First-principles data

We ran transition-state theory on r2SCAN+rVV10 on the reaction HfCl4 → HfCl3* + Cl* at a full inhibitor layer of diethyl sulfide (bound by Et2S → C2H5S* + C2H5*; 2.5 per nm²), less one molecule per cell, on bare Ru(0001) slab (surface cell area 1.57 nm², p = 10 Pa) (remark: not checked against measurements; an unconfirmed saddle; with estimated vibrations) and found that its Arrhenius activation energy for reaction from the adsorbed state (250 °C) is 0.29 eV, its log10 A (s⁻¹), reaction from the adsorbed state, 250 °C is 13.1, its log k (base 10, k in s⁻¹) for the surface reaction from the adsorbed state at 250 °C is 10.3, its log10(k_rev/s⁻¹) at 250 °C is 9.3 and its log10(r_fwd / s⁻¹) per site at 250 °C, reverse reaction neglected is 4.1.
When the reaction OctSH → C8H17S* + H* (by S-H scission, opening one of the surface's Si-O bonds; OctSH = 1-octanethiol) on SiOCH model surface of methylated a-SiO₂ (2.8 Si-CH₃/nm², 1.4 OH/nm²) (surface cell area 2.90 nm², p = 10 Pa) is calculated with transition-state theory on r2SCAN+rVV10 (remark: this method missed its lab check on sticking probabilities; one patch of a glass that a learned potential made; the slab may have a lower form), the Arrhenius activation energy for reaction from the adsorbed state (250 °C) is 1.37 eV, the log10 A (s⁻¹), reaction from the adsorbed state, 250 °C is 12.4, the log k (base 10, k in s⁻¹) for the surface reaction from the adsorbed state at 250 °C is -0.8, the log10(k_rev/s⁻¹) at 250 °C is 3.2 and the log10(r_fwd / s⁻¹) per site at 250 °C, reverse reaction neglected is -7.9.
When the reaction [C6H4N3]* + Mo(CO)6 → [C6H4N3]Mo(CO)5* + CO at a full inhibitor layer of benzotriazole (bound by benzotriazole + OH* → C6H4N3* + H2O; 3.6 per nm²) on a-Al₂O₃ (7.2 OH/nm²) (surface cell area 1.11 nm², p = 10 Pa) is calculated with transition-state theory on optB88-vdW//r2SCAN+rVV10 (remark: not checked against measurements; one patch of a glass that a learned potential made; the slab has a lower form; with estimated vibrations), the Arrhenius activation energy for reaction from the adsorbed state (250 °C) is 1.74 eV, the log k (base 10, k in s⁻¹) for the surface reaction from the adsorbed state at 250 °C is -4.5, the log10(k_rev/s⁻¹) at 250 °C is 4.0 and the log10 of the reaction probability at 250 °C is -14.7.
When the reaction [C4H9O3P]H* + MoOCl4 → [C4H9O3P]MoOCl3* + HCl at a full inhibitor layer of butylphosphonic acid (bound by BuPO3H2 → PC4H10O3* + ½ H2; 5.6 per nm²), less one molecule per cell, on bare TiN(100) (1.78 nm² cell, gas at 10 Pa) is calculated with transition-state theory on rev-vdW-DF2//r2SCAN+rVV10 (remark: not checked against measurements; each molecule is taken to wait as the bound ion; the adsorbed precursor is ionized, so this holds only at about one per cell; with estimated vibrations), the Arrhenius activation energy for reaction from the adsorbed state (400 °C) is 1.75 eV and the log k (base 10, k in s⁻¹) for the surface reaction from the adsorbed state at 400 °C is -2.2.
When the reaction [C4H10O3P]H* + Hf(NMe2)4 → [C4H10O3P]Hf(NMe2)3* + HNMe2 (Hf(NMe2)4 = tetrakis(dimethylamido)hafnium) at a full inhibitor layer of butylphosphonic acid (bound by BuPO3H2 → PC4H10O3* + ½ H2; 5.4 per nm²) on bare W(110) slab (surface cell area 1.48 nm², p = 10 Pa) is calculated with transition-state theory on r2SCAN+rVV10 (remark: not checked against measurements; from a constrained structure, not a true saddle; with estimated vibrations), the Arrhenius activation energy for reaction from the adsorbed state (250 °C) is 4.77 eV, the log10 A (s⁻¹), reaction from the adsorbed state, 250 °C is 8.5, the log k (base 10, k in s⁻¹) for the surface reaction from the adsorbed state at 250 °C is -37.4 and the log10 of the reaction probability at 250 °C is -51.0.
We ran transition-state theory on rev-vdW-DF2//r2SCAN+rVV10 on the reaction N-H* + SiMe2(nOct)(NMe2) → N-SiMe2(nOct)* + HNMe2 (SiMe2(nOct)(NMe2) = (dimethylamino)dimethyl(octyl)silane) on amorphous Si₃N₄ with 4.3×10¹⁴ cm⁻² NH₂ and 4.3×10¹⁴ cm⁻² NH (surface cell area 2.33 nm², p = 10 Pa) (remark: this method missed its lab check on sticking probabilities; its edge-sharing tetrahedra may be unusually reactive; one patch of a glass that a learned potential made; the slab has a lower form) and found that its Arrhenius activation energy for reaction from the adsorbed state (250 °C) is 1.42 eV, its log k (base 10, k in s⁻¹) for the surface reaction from the adsorbed state at 250 °C is -2.5, its log10(k_rev/s⁻¹) at 250 °C is -4.3 and its log10 of the reaction probability at 250 °C is -14.4.
When the reaction O-H* + MoCl5 → O-MoCl4* + HCl at a full inhibitor layer of acetylacetone (enol) (bound by Hacac + OH* → C5H7O2* + H2O; 3.0 per nm²) on hydroxylated monoclinic ZrO2(-111), with 4.5 bridging OH per nm² (1.33 nm² cell, gas at 10 Pa) is calculated with transition-state theory on HSE06-D3(BJ)//r2SCAN+rVV10 (remark: not checked against measurements; an unconfirmed saddle; the adsorbed precursor is ionized, so this holds only at about one per cell; with estimated vibrations), the Arrhenius activation energy for reaction from the adsorbed state (400 °C) is 1.71 eV and the log k (base 10, k in s⁻¹) for the surface reaction from the adsorbed state at 400 °C is -0.4.
We ran transition-state theory on optB88-vdW//r2SCAN+rVV10 on the reaction O-H* + Hf(NMe2)4 → O-Hf(NMe2)3* + HNMe2 (Hf(NMe2)4 = tetrakis(dimethylamido)hafnium) at a full inhibitor layer of pyrrole (bound by pyrrole + OH* → C4H4N* + H2O; 3.3 per nm²), less one molecule per cell, on a-HfO₂ (6.7 OH/nm²) (surface cell area 1.19 nm², p = 10 Pa) (remark: not checked against measurements; from a constrained structure, not a true saddle; one patch of a glass that a learned potential made; the top may be a constrained point on the way into the layer; with estimated vibrations) and found that its Arrhenius activation energy for reaction from the adsorbed state (250 °C) is 0.33 eV, its log k (base 10, k in s⁻¹) for the surface reaction from the adsorbed state at 250 °C is 4.3, its log10(k_rev/s⁻¹) at 250 °C is -0.5 and its log10 of the reaction probability at 250 °C is -2.3.